Computed values

trigonal Th<sub>2</sub>N<sub>2</sub>S (P-3m1), As substituting for S, 1 of 6 replaced
functional: HSE06 hybrid DFT
calculated maximum bandgap in the neighbourhood of the Fermi energy: 1.934 eV
calculated E<sub>gap</sub> (HOMO-LUMO): 0.251 eV
total magnetization of the cell: 1 μ_B
largest local magnetic moment (spin contribution): 0.276 μ_B

La2PdNiCu (P21/m), (010) surface, 8.3 Å film
functional: GGA-PBEsol
surface energy σ: 1.21 J m-2

211 MAX phase Ta<sub>2</sub>AlC, Mo substituting for Ta, 1 of 16 replaced
functional: r2SCAN meta-GGA
density of states within about 0.4 eV of the Fermi energy: 0.316 states/eV per atom

Sn5Ge3O8 (Pmm2), Pb substituting for Sn (site 4 of 5), 1 in 10
functional: rev-vdW-DF2
energy of substitution: 0.40 eV

triclinic Ba<sub>2</sub>GaSnAs (P-1), neutral Ba vacancy defect (10-fold site), 30-atom host supercell
functional: HSE06 hybrid DFT
remark: doubtful: a label or description may not fit the structure that was computed
calculated E<sub>gap</sub> (HOMO-LUMO): 0.000 eV

tetragonal YAu<sub>2</sub>Ga<sub>2</sub> (P4/nmm), (100) surface, 4.3 Å thick film
functional: MS1
remark: doubtful: the cells may differ in a second way, such as a distortion that only some of them made, so their differences needn't come from the stated change
density of states within about 0.2 eV of the Fermi energy: 0.731 states/eV per atom

orthorhombic TaIrSi (Pnma), (001) surface, 7.3 Å thick film
functional: PET-MAD-S 1.6 (machine-learned potential)
surface energy σ: 2.93 J m-2

cubic Cu<sub>7</sub>Zn (Fm-3m)
functional: HSE06 hybrid DFT
density of states within about 0.4 eV of the Fermi energy: 0.219 states/eV per atom